First-principles data

rev-vdW-DF2 gives Pt5S3Se6Te (space group P3m1) (+2.25% biaxial strain in the (0001) plane) a density of states within about 0.4 eV of the Fermi level of 0.295 states/eV per atom, an energy relative to the unstrained cell of 10.81 meV/atom and a mean in-plane stress, positive in tension of 3.859 GPa. PET-OMat-S (machine-learned potential) predicts that Ti₅Fe (space group #65) (remark: without LO-TO splitting) has a highest zone-center phonon of 265 cm⁻¹. DFT-r2SCAN predicts that Ga3BP4 (space group I-42m) (at 12 GPa) has a hole mass (harmonic mean over directions) of 0.265 m_e. Experimentally, BaF2 (Fm-3m) has a refractive index of 1.49 (at 325 nm). TPSSh predicts that BaF₂ (space group #194) has an onset of strong absorption (10 per μm) of 8.236 eV, a reflectance at 589 nm of 5.432 %, a refractive index at 589 nm of 1.608, an extinction coefficient at 589 nm of 0.000, a refractive index at 193 nm of 1.751 and an extinction coefficient at 193 nm of 0.000. DFT-r2SCAN gives Ni₂CoAuSe₈ (space group #12) a mean distance from the Co site to its 4 nearest neighbours of 2.372 Å. TPSSh gives Cu₆TiWSe₈ (space group #216) a calculated band gap of 1.57 eV. rev-vdW-DF2 predicts that Sc₃InN₄ (space group #15) ((001) biaxial strain, ε = +3%) has a hole mass (harmonic mean over directions) of 0.494 m_e. DFT-HSE06 gives K₄F₃Br (space group #47) a density of 2.496 g/cm³, a mean distance to the nearest neighbour of 2.753 Å, a lattice constant a of 3.981 Å, a lattice constant b of 5.975 Å, a lattice constant c of 8.204 Å and a mean distance from the K site to its first shell of neighbours of 2.831 Å. DFT-PBEsol predicts that Hf₂Mo (space group #12) (in the Ti₂Mo lattice) has a density of states within about 0.2 eV of the Fermi level of 0.852 states/eV per atom. DFT-r2SCAN predicts that Mg₂ZnCoF₈ (space group #2) (+2.25% shear, axes [100] and [001]) has a mean distance to the nearest neighbour of 1.983 Å, a shortest distance from Co to its first shell of neighbours of 1.984 Å and a longest distance from Co to its first shell of neighbours of 2.066 Å. PBEsol+SOC gives NiCu (space group Pm-3m) a magnetic moment of 0.09 μB per atom. DFT-PBEsol gives RaSnF6 (space group R-3) an electron effective mass of 0.55 electron masses. SevenNet-0 (machine-learned potential) gives Ag2PbTe3 (space group Cmc21) a formation energy of -0.11 eV per atom. DFT-HSE06 gives Zn₂Sn₂Se₃Te (space group #99) a density of states within about 0.2 eV of the Fermi level of 0.098 states/eV per atom. DFT-PBEsol gives Li3BiO4 (space group I4/mmm) a volume of 9.9 Å³ per atom. PET-OMat-S (machine-learned potential) predicts that Zr3CrSe6 (space group R-3) has a volume of 22.4 Å³ per atom.